Calculated properties

Formula	Space group	Case	Functional	Result
α-Al2O3	R-3c	As on Al's site, charge -2, As relaxed off the site	hybrid DFT (HSE06)	interatomic distance from As to each of its 3 nearest O among the neighbours of As and of its original site 1.99 Å; spring constant for stretching between arsenic and each of the 3 closest oxygen atoms adjacent to it or to its initial position 7.2 eV/Å²; arsenic–oxygen separation for the 4th to 6th nearest O atoms in the combined coordination environment of As and its original site 2.78 Å; As–O stretching force constant for the 4th to 6th nearest O among the neighbors of As and of its initial site 1.7 eV/Å²
wurtzite zinc oxide	P63mc, no. 186	As_Zn defect, in the q = +1 charge state	DFT (r2SCAN)	shortest As–O distance around As (×2) 1.85 Å; As–O stretching force constant for the 2 nearest O neighbors 11.5 eV/Å²; separation between arsenic and its 3rd closest neighbouring oxygen atom 1.86 Å; As–O bond-stretching force constant k (3rd closest O atom) 10.4 eV/Å²; As–O distance (4th nearest O atom) 2.55 Å; spring constant along the line from arsenic to the 4th closest oxygen atom 0.0 eV/Å²